Calculated properties

Q: What does DFT (r2SCAN) give for F substituting for P in ordered In₀.₅Al₀.₅P [#115]?
A: The Bader charge on F for defect charge state q = +2 is -0.92 e, the Bader charge on F for defect charge state q = 0 is -1.00 e, the Bader charge on F for defect charge state q = -1 is -1.00 e and the Bader charge on F for defect charge state q = -2 is -0.94 e.